Calculated properties

| Compound | Space group | Theory | Energy of mixing from Nb3Ge and Nb3Ga in the Pm-3n structure [meV/atom] |
|---|---|---|---|
| GaGeNb6 | Pm-3, cubic | MACE-MPA-0 (machine-learned potential) | 0.700 |